Simulation summary

Crystal; Space group; System; Method; Largest long-lived d-shell local moment in the paramagnetic state [μB]; Largest instantaneous d-shell magnetic moment [μB]; Quasiparticle mass enhancement 1/Z
Nb3ScC2P2; P3m1; uniaxial strain ∥ [1-100]: -0.5%; PBEsol+DMFT; 0.040; 1.684; 1.061